DFT results

When Na$_3$CuTa$_4$O$_{12}$ (P$\bar{4}$m2) is calculated with r2SCAN meta-GGA, the magnetic moment is 0.00 μB per atom.
We ran HSE06+SOC on Si0.40625Ge0.59375/Si0.5Ge0.375Sn0.125 on Si(001) and found that its electron barrier from the first layer into the second is -0.0929 eV, its hole barrier from the first layer into the second is -0.168 eV, its computed first layer's gap is 0.713 eV and its computed second layer's gap is 0.452 eV.